DFT results

formula & space group & case & functional & atomic volume [A^3/atom] \\
\hline
Sc₄Ag₂CuAl & R3̄m & - & DFT-LDA & 17.8 \\
Ta₂NbN₃ & P6̄ & -0.75% (0001) biaxial strain & GGA-PBEsol & 11.1 \\